Simulation summary

Within DFT-r2SCAN, a magnesium dopant on a lithium site (site 1 of 2) in Li3IrO4 (P-1, #2) (1 of 18 replaced) (remark: doubtful) is found to have a total magnetization of the cell of 0.370 μB and a maximum atom-resolved spin moment of 0.883 μB.
A neutral nitrogen vacancy defect (site 2 of 7) in Sc4In2AlN7 (Imm2, #44) (28-atom supercell) was studied in DFT-HSE06 (remark: doubtful), where its total magnetization of the cell equals 0.250 μB and its maximum atom-resolved spin moment equals 0.029 μB.